First-principles data

Crystal & Space group & Functional & Result \\
\hline
Ba3Mg2Zn & P4/mmm & vdW-DF2 & density of states within about 0.2 eV of the Fermi energy 0.927 states/eV per atom \\
InB3N4 & P3m1 & HSE06 hybrid DFT & theoretical direct band gap 1.107 eV \\